Simulation summary

Within HSE06, ZrO₂ (zirconia) (space group Pca2₁) (-1.5% biaxial strain parallel to (010)) is found to have a mean electron mass of 1.78 electron masses. Within r2SCAN, Ba₂MnNbO₆ (space group Fm3̄m) (magnetic moments reversed on every other (001) plane) is found to have a density of states within about 0.4 eV of the Fermi level of 0.073 states/eV per atom, a largest spin moment on one atom of 3.680 μB and an energy relative to the ferromagnetic start of -69.76 meV per Mn atom. Within WC, LiZrRhSi (space group F4̄3m) is found to have an elastic constant C44 of 98.07 GPa, a Poisson's ratio (Hill average) of 0.292, a longitudinal speed of sound in a polycrystal of 6.189 km/s, a transverse speed of sound in a polycrystal of 3.354 km/s and an elastic Debye temperature of 457.6 K. FeMnPt₃Ni (space group P4mm) was studied in LDA (remark: not the ground state), where its net moment equals 1.00 μB per atom. Within r2SCAN, BaCu₄P₂ (space group R3̄m) is found to have a lattice constant a of 4.062 Å, a lattice constant c of 24.43 Å, a density of 6.471 g/cm³, a mean distance to the nearest neighbour of 2.475 Å, a shortest distance from P to its first shell of neighbours of 2.333 Å and a longest distance from P to its first shell of neighbours of 2.665 Å. BiAs₂Te₃ (space group P3̄m1) was studied in r2SCAN+D3(BJ), where its energy of formation equals -0.05 eV per atom. Within HSE06, Y₂Au₂ZnHg₂ (space group P1̄) (remark: doubtful: it includes the strain energy of another functional's geometry) is found to have an energy relative to the Cm order of -10.55 meV/atom. C₈H₁₂O₄ (space group P1̄) was studied in rVV10, where its lattice constant a equals 5.666 Å, its lattice constant b equals 5.958 Å, its lattice constant c equals 6.181 Å, its density equals 1.504 g/cm³ and its mean distance to the nearest neighbour equals 1.129 Å. MgNiSn₂O₆ (space group R3) (magnetic ordering: ferromagnetic) was studied in HSE06, where its largest spin moment on one atom equals 1.737 μB. Within HISS, Y₃FeMg₅ (space group P6̄2m) (remark: not the ground state) is found to have a density of states within about 0.2 eV of the Fermi level of 0.674 states/eV per atom, a spin polarisation near the Fermi level of -3.27 % and a largest spin moment on one atom of 3.062 μB. Within r2SCAN, La (lanthanum) (space group P6₃/m) (remark: doubtful: this method may have relaxed the cell to another structure than the given one) is found to have a density of states within about 0.4 eV of the Fermi level of 1.514 states/eV per atom. Within PBEsol, Ca₄Se₃ (space group R3̄m) (+1.5% biaxial strain parallel to (112̄0)) is found to have a computed band gap of 0.00 eV. Cs₃Cu₂Cl₃IBr (space group I4̄m2) was studied in r2SCAN, where its volume equals 34.7 Å³ per atom. Within LDA (VWN), AgAlTe₂ (silver aluminum telluride) (space group Amm2) is found to have a computed band gap of 0.00 eV. As measured, AgAlTe2 (chalcopyrite, I-42d) has a band gap of 2.27 eV (direct). Within rVV10, TaMoSSe₃ (space group P3̄m1) (at 8 GPa) is found to have an elastic constant C33 of 159.5 GPa, an elastic constant C44 of 25.01 GPa and a Poisson's ratio (Hill average) of 0.302. BaCoCu₂ (space group R3̄m) was studied in r2SCAN+rVV10, where its computed band gap equals 0.00 eV.